According to r2SCAN, Pd4LaTe2 (P42/mnm) has a density of electronic states at εF of 0.55 per eV per atom.
At the r2SCAN level, Ca4RhPd3 (P4/mmm) shows a density of electronic states at εF of 0.39 per eV per atom.
According to r2SCAN, PtRuMg4Si2 (P-6m2) has a density of electronic states at εF of 0.18 per eV per atom.
According to r2SCAN, VNb3Ta (C2/m) has a density of electronic states at εF of 1.07 per eV per atom.
At the r2SCAN level, Ga4AuCu3Y2 (P-4m2) shows a density of electronic states at εF of 0.43 per eV per atom.
According to r2SCAN, In2Pt8P (P4/mmm) has a density of electronic states at εF of 0.45 per eV per atom.
According to r2SCAN, ThCr2Si2-type Co2SmSi2 has a density of electronic states at εF of 0.46 per eV per atom.
According to r2SCAN, InPt2Sr6 (Immm) has a density of electronic states at εF of 0.59 per eV per atom.
At the r2SCAN level, Li3Si9B36C (R3m) shows a density of electronic states at εF of 0.27 per eV per atom.
According to r2SCAN+rVV10, InLa4Te2Se (P2/m) has a density of electronic states at εF of 0.55 per eV per atom.
According to r2SCAN+rVV10, CrSb2Se4 (C2/m) has a density of electronic states at εF of 0.19 per eV per atom.
At the r2SCAN+U level, CuAgTl2F8 (P-1) shows a density of electronic states at εF of 0.11 per eV per atom.